bare TiN(100), reaction Ru(tmm)(CO)3 → Ru(tmm)(CO)2* + CO* (Ru(tmm)(CO)3 = tricarbonyl(trimethylenemethane)ruthenium) at a full inhibitor layer of iodoethane (bound by EtI → C2H5* + I*; 1.7 per nm²), 1.78 nm² cell by r2SCAN+rVV10 (remark: not checked against measurements) → reaction energy to the adsorbed products, relative to the separated reactants -1.41 eV